Simulation summary

PBE predicts that orthorhombic dicobalt phosphide (remark: doubtful: it includes the strain energy of another functional's geometry) has a formation energy of -0.49 eV/atom. Experimentally, Co2P (Pnma) has a formation enthalpy of -0.678 eV/atom (298 K).